Simulation summary

1. Si(100)-(2×1), with one H on each dimer atom, reaction Si-H* + AlMe3 → Si-Me* + AlHMe2 (ligand's swap with surface hydrogen), 1.18 nm² cell: r²SCAN+rVV10 TS bond length of the new Si-C bond 2.42 Å, TS bond length of the new Al-H bond 1.70 Å, saddle-point distance R(Si···H) of the bond broken in the reaction 1.65 Å, saddle-point distance R(Al···C) of the bond broken in the reaction 2.07 Å
2. amorphous ternary oxide containing indium and gallium in a mole ratio of 1 to 1, In atom (neighbours O at 2.11, 2.15, 2.17, 2.28 and 2.31 Å; H at 1.77 Å; nearest metal Ga at 3.04 Å; 1.77 Å from the defect) at interstitial H (charge -1; as H on metal; nearest metals In at 1.8 Å, In at 2.1 Å, Ga at 2.7 Å, In at 3.2 Å and Ga at 3.4 Å): r2SCAN meta-GGA (remark: not checked against measurements; a learned potential made the glass; usually not the lowest form at this charge; includes a lasting rearrangement of the glass; without the cell's charged background, about 0.2 eV higher per unit of positive charge; with the core hole its sign may differ) initial-state In 1s binding energy relative to the average for indium in the defect-free film -0.28 eV, In 1s binding energy shift without final-state effects, relative to the same atom in the absence of the defect -0.20 eV
3. amorphous oxide with a metal composition of In:Ga:Zn = 2:3:1, Ga atom (bonded to 4 O; 3.69 Å from the defect) at an O vacancy holding one H (charge +1; as H on metal; the missing O was bonded to 2 Ga and 1 Zn; nearest metals Ga at 1.7 Å, Ga at 1.7 Å, Zn at 2.6 Å, Ga at 3.5 Å and Zn at 3.5 Å): LAK on r²SCAN geometries (remark: such values missed their lab check; a learned potential made the glass; includes a lasting rearrangement of the glass) C_Q(⁷¹Ga) 10.8 MHz
4. monoclinic HfO2 [P21/c], Sc on Hf's site next to Zr on Hf's site, charge 0, spin 1/2, about C1 symmetry, nucleus: O with 3 Hf at 2.03 to 2.16 Å, 2.76 Å from the atom with the most spin: PBEsol on HSE06 geometries isotropic part of the ¹⁷O hyperfine tensor -4.89 MHz, anisotropic part b of the ¹⁷O hyperfine interaction (A∥ = a_iso + 2b) -11.9 MHz, electric quadrupole interaction constant eQV_zz/h of O-17 -1.24 MHz, spin density integrated over the atom's Voronoi cell 0.076 electrons
5. the reaction CH3CH2OH* + O* → CH3CH2O* + OH* on Mo(110) precovered with 10.7 O per nm², 1.12 nm² cell: harmonic transition-state theory on RPBE//rev-vdW-DF2 (remark: the layer has a lower arrangement that the search missed; the layer rearranges into a higher form than its reference, and a lower one may exist) common logarithm of the rate constant of the forward reaction in s⁻¹ per site, at 200 °C and unit coverages 3.9, common logarithm of the rate constant of the forward reaction in s⁻¹ per site, at 300 °C and unit coverages 5.4, common logarithm of the rate constant of the forward reaction in s⁻¹ per site, at 400 °C and unit coverages 6.4, log10 of the reverse rate constant in s⁻¹ at 300 °C, per site at unit coverages 2.9
6. gallium interstitial in amorphous Ti42Si8N50, geometry-optimized from the largest cavities, site average: r2SCAN meta-GGA (remark: this method missed its lab check; a learned potential made the glass; the glass settled further at some sites; other atoms move most in some hops; single hops understate the barrier to diffusion) lowest hopping barrier (single jump) 2.02 eV, saddle-point solution energy of the lowest-barrier hop vs. bulk Ga 2.50 eV
7. fully dehydroxylated α-quartz SiO2(0001) surface terminated by siloxane bridges, reaction GaMe3 → GaMe2* + Me* (dissociative adsorption), 1.44 nm² supercell: HSE06-D3(BJ)//r²SCAN+rVV10 (remark: another bond may react more easily; may be largely strain; one edge is a state of the slab's back) calculated thin-slab band gap including surface states with the products adsorbed 6.77 eV
8. Sc in place of one Si atom 4.2 Å below the Ru/Si-terminated CsCl-type RuSi(110) surface: BEEF-vdW on rescaled rev-vdW-DF2 geometries (remark: the same calculation in rev-vdW-DF2 missed its lab check on pure metals) ΔE_sub (Sc from Sc(s), Si to Si(s)) -0.77 eV